Computed values

## MgPd2Ga (space group P4/mmm)
r2SCAN meta-GGA results
remark: doubtful: it relaxed to a cell whose proportions differ from the given one's by over 8%; without LO-TO splitting
highest optical phonon frequency at Γ: 285 cm-1